Compound & Space group & Functional & Average volume per atom [A^3/atom] \\
\hline
CsNiCrCl$_{6}$ & Cmc2$_{1}$ & r²SCAN+rVV10 & 25 \\
KCdAs & P6$_{3}$/mmc & r²SCAN & 30 \\
potassium cyanamide & I4/mmm & r²SCAN & 24 \\
MgTiO & P3m1 & r²SCAN+rVV10 & 12 \\